orthorhombic NiPtW2 (space group Pmm2) by r²SCAN+rVV10 => enthalpy of formation -0.07 eV/atom
orthorhombic PtSbTe (space group Pmn21) by mBEEF => enthalpy of formation -0.51 eV/atom
orthorhombic ordered BaTe0.2Se0.8 (space group Immm) by r²SCAN => enthalpy of formation -2.32 eV/atom
PtNi2Co3 (space group P4/mmm) by BEEF-vdW => enthalpy of formation 0.02 eV/atom
tetragonal Na2KSbO4 (space group I-42m) by r²SCAN => enthalpy of formation -1.75 eV/atom
MnInSn (space group Pmmm) by DFT-LDA (remark: doubtful: it includes the strain energy of another functional's geometry) => enthalpy of formation 0.17 eV/atom
tetragonal GaMg2NaO4 (space group I-42m) by HSE => enthalpy of formation -2.28 eV/atom
orthorhombic Al2Ga3P3As2 (space group Imm2) by GGA-PBEsol => enthalpy of formation -0.43 eV/atom